Simulation summary

SrS3 (Aea2), substitutional As on the S site (As(S)), site 4a at 0 0 0.46; r2SCAN+rVV10 with HSE06 band edges (remark: further charges may be stable); no. of unpaired electrons for defect charge 0 1; no. of unpaired electrons for defect charge -1 0.00
Na4HgP2 (R-3m), native P interstitial (P(i)); r2SCAN+rVV10 with HSE06 band edges; no. of unpaired electrons for defect charge +1 0.00; no. of unpaired electrons for defect charge 0 1; no. of unpaired electrons for defect charge -1 0.00
BiSbTe3 (R3m), antisite Te on the Sb sublattice (Te(Sb)); r2SCAN+rVV10 with HSE06 band edges; no. of unpaired electrons for defect charge +1 0.00; no. of unpaired electrons for defect charge 0 1; no. of unpaired electrons for defect charge -1 0.00
anatase (TiO2), potassium substitutional on titanium; r2SCAN with HSE06 band edges; no. of unpaired electrons for defect charge +3 0.00; no. of unpaired electrons for defect charge +2 1; no. of unpaired electrons for defect charge +1 0.00; no. of unpaired electrons for defect charge -1 0.00; no. of unpaired electrons for defect charge -3 0.00
ZnRh2Se4 (Fd-3m), Al on Zn's site; r2SCAN with HSE06 band edges; no. of unpaired electrons for defect charge +1 0.00; no. of unpaired electrons for defect charge 0 1
TeO3 (R-3c), substitutional C on the O site (C(O)); r2SCAN with HSE06 band edges (remark: further charges may be stable); no. of unpaired electrons for defect charge +4 0.00; no. of unpaired electrons for defect charge +3 1; no. of unpaired electrons for defect charge +2 0.00; no. of unpaired electrons for defect charge +1 1; no. of unpaired electrons for defect charge 0 0.00
wittichenite BiCu3S3, antisite Bi on the S sublattice (Bi(S)), site 4a at 0.12 0.55 0.75; r2SCAN with HSE06 band edges; no. of unpaired electrons for defect charge 0 1; no. of unpaired electrons for defect charge -1 0.00
Al2CS (I-42d), interstitial C; r2SCAN with HSE06 band edges (remark: further charges may be stable); no. of unpaired electrons for defect charge +2 0.00; no. of unpaired electrons for defect charge +1 1
Al2GeSe (I-42d), Se on Al's site; r2SCAN with HSE06 band edges (remark: further charges may be stable); no. of unpaired electrons for defect charge 0 1; no. of unpaired electrons for defect charge -1 0.00
Cd(CH4N2S)2(SCN)2·2H2O (P-1), H vacancy (V(H)), site 2i at 0.07 0.38 0.34; r2SCAN+rVV10 with HSE06 band edges (remark: further charges may be stable); no. of unpaired electrons for defect charge +1 0.00; no. of unpaired electrons for defect charge 0 1; no. of unpaired electrons for defect charge -1 0.00
Ba2YAlSe5 (P-1), substitutional Cr on the Y site (Cr(Y)); r2SCAN+rVV10 with HSE06 band edges (remark: further charges may be stable); no. of unpaired electrons for defect charge +1 2; no. of unpaired electrons for defect charge 0 3; no. of unpaired electrons for defect charge -1 4
AgBi2InS5 (Cmc2_1), antisite In on the Bi sublattice (In(Bi)), site 4a at 0 0.35 0.28; r2SCAN with HSE06 band edges (remark: further charges may be stable); no. of unpaired electrons for defect charge 0 0.00; no. of unpaired electrons for defect charge -1 1; no. of unpaired electrons for defect charge -2 0.00
HgZnSe2 (I-42d), antisite Se on the Zn sublattice (Se(Zn)); r2SCAN+rVV10 with HSE06 band edges (remark: further charges may be stable); no. of unpaired electrons for defect charge +2 0.00; no. of unpaired electrons for defect charge +1 1; no. of unpaired electrons for defect charge 0 0.00
CaSeO4 (I4_1/a), substitutional Cl on the O site (Cl(O)); r2SCAN with HSE06 band edges; no. of unpaired electrons for defect charge +1 0.00; no. of unpaired electrons for defect charge 0 1; no. of unpaired electrons for defect charge -1 0.00
Mg(NH3)2Cl2 (C2/m), substitutional Li on the Mg site (Li(Mg)); r2SCAN+rVV10 with HSE06 band edges (remark: The perfect crystal gains by a distortion that a defect or a carrier set off in another calculation, so it is probably unstable at 0 K, and these numbers are for the undistorted form); no. of unpaired electrons for defect charge 0 1; no. of unpaired electrons for defect charge -1 0.00
C9H7NO4Zn (C2/c), substitutional Cl on the O site (Cl(O)), site 8f at 0.06 0.1 0.57; r2SCAN+rVV10 with HSE06 band edges (remark: further charges may be stable); no. of unpaired electrons for defect charge +1 0.00; no. of unpaired electrons for defect charge 0 1
C16H14CuIN2S3 (P-1), H vacancy (V(H)), site 2i at 0.18 0.92 0.2; r2SCAN+rVV10 with HSE06 band edges (remark: further charges may be stable); no. of unpaired electrons for defect charge 0 1; no. of unpaired electrons for defect charge -1 0.00
4H-SiC (P63mc), Nb on C's site, site 2a at 0 0 0.19; r2SCAN with HSE06 band edges; no. of unpaired electrons for defect charge +2 1; no. of unpaired electrons for defect charge +1 0.00; no. of unpaired electrons for defect charge 0 1; no. of unpaired electrons for defect charge -1 0.00
MgGa2SiAs4 (I-42m), Ga vacancy (V(Ga)); r2SCAN with HSE06 band edges (remark: further charges may be stable); no. of unpaired electrons for defect charge +3 0.00; no. of unpaired electrons for defect charge +1 0.00; no. of unpaired electrons for defect charge -2 1; no. of unpaired electrons for defect charge -3 0.00
FeSi2 (Cmce), N on Si's site, site 16g at 0.13 0.23 0.45; r2SCAN with HSE06 band edges; no. of unpaired electrons for defect charge +1 2; no. of unpaired electrons for defect charge 0 1; no. of unpaired electrons for defect charge -3 0.00
Pb4Zr3TiO12 (P1), antisite Ti on the Zr sublattice (Ti(Zr)), site 1a at 0.14 0.69 0.37; r2SCAN with HSE06 band edges; no. of unpaired electrons for defect charge +1 1; no. of unpaired electrons for defect charge 0 0.00; no. of unpaired electrons for defect charge -1 1; no. of unpaired electrons for defect charge -2 2
B-Ta2O5 (C2/c), substitutional Sc on the Ta site (Sc(Ta)); r2SCAN with HSE06 band edges (remark: further charges may be stable); no. of unpaired electrons for defect charge 0 0.00; no. of unpaired electrons for defect charge -1 1; no. of unpaired electrons for defect charge -2 0.00
pseudowollastonite-type BaGeO3, native Ba interstitial (Ba(i)); r2SCAN with HSE06 band edges (remark: further charges may be stable); no. of unpaired electrons for defect charge +2 0.00; no. of unpaired electrons for defect charge +1 1
Na2BeSiO4 (P21/c), N on O's site, site 4e at 0.44 0.17 0.93; r2SCAN with HSE06 band edges (remark: further charges may be stable); no. of unpaired electrons for defect charge 0 1; no. of unpaired electrons for defect charge -1 0.00
α-Ge, substitutional Te (Te(Ge)); r2SCAN with HSE06 band edges; no. of unpaired electrons for defect charge +2 0.00; no. of unpaired electrons for defect charge +1 1; no. of unpaired electrons for defect charge 0 0.00
SrCaF4 (R-3m), Li on Sr's site; r2SCAN with HSE06 band edges (remark: further charges may be stable); no. of unpaired electrons for defect charge 0 1; no. of unpaired electrons for defect charge -1 0.00
YCuS2 (Pnma), interstitial Y; r2SCAN with HSE06 band edges; no. of unpaired electrons for defect charge +3 0.00; no. of unpaired electrons for defect charge +2 1; no. of unpaired electrons for defect charge +1 0.00; no. of unpaired electrons for defect charge 0 1
V2WO8 (Cm), interstitial W; r2SCAN with HSE06 band edges (remark: further charges may be stable); no. of unpaired electrons for defect charge +6 0.00; no. of unpaired electrons for defect charge +5 1
Li4SrP2 (R-3m), native P interstitial (P(i)); r2SCAN with HSE06 band edges (remark: further charges may be stable); no. of unpaired electrons for defect charge +3 0.00; no. of unpaired electrons for defect charge +2 1; no. of unpaired electrons for defect charge 0 1; no. of unpaired electrons for defect charge -1 0.00
Ag2BeSnSe4 (I-4), substitutional Sb on the Sn site (Sb(Sn)); r2SCAN+rVV10 with HSE06 band edges; no. of unpaired electrons for defect charge +1 0.00; no. of unpaired electrons for defect charge 0 1; no. of unpaired electrons for defect charge -1 0.00
AgInS2 (Pna21), In on S's site, site 4a at 0.09 0.13 0.38; r2SCAN with HSE06 band edges (remark: further charges may be stable); no. of unpaired electrons for defect charge +3 0.00; no. of unpaired electrons for defect charge +1 0.00; no. of unpaired electrons for defect charge 0 1
Ba2LaNbO6 (C2/m), Ti on Nb's site; r2SCAN with HSE06 band edges; no. of unpaired electrons for defect charge 0 1; no. of unpaired electrons for defect charge -1 0.00